Calculated properties

hexagonal 4H-SiC(11-20), initially bare, with F adsorbed at 14.9 per nm² (1.07 nm² cell) was studied in r2SCAN+rVV10 (remark: a rebuilt layer, which a real surface needn't reach), where its mean QTAIM (Bader) atomic charge of added F bonded to 1 Si equals -0.86 e and its average F–Si bond length of added F bonded to 1 Si equals 1.581 angstrom.